DFT results

| Compound | Symmetry | Method | Computed E_g (direct) [eV] |
|---|---|---|---|
| LaGeAlTiO6 | F-43m | B3LYP | 4.430 |